| Crystal | Case | Method | Si-Cl distance (breaking bond) [Å] | Mayer bond order (MBO) of the Si–Cl bond being broken | H-Cl distance (forming bond) [Å] | H–Cl Mayer bond order (forming bond) |
|---|---|---|---|---|---|---|
| TS(SiCl(CH₃)₃ + H → Si(CH₃)₃ + HCl, gas-phase abstraction) | along the doublet reaction coordinate | ωB97X-D3(BJ) | 2.32 | 0.73 | 1.98 | 0.21 |